DFT results

We ran r2SCAN on triclinic LiAgCO3 in P1, triclinic (P1 order with 67% unlike pairs) (remark: doubtful: it includes the strain energy of another functional's geometry) and found that its energy per atom referenced to the P21-ordered phase with 67% unlike pairs is 13.61 meV per atom.